1. MgMnIn4Se7S (Cm, monoclinic): PBEsol calculated electronic band gap 0.00 eV
2. Zr2S3 (C2/m, monoclinic): HSE06 calculated electronic band gap 0.00 eV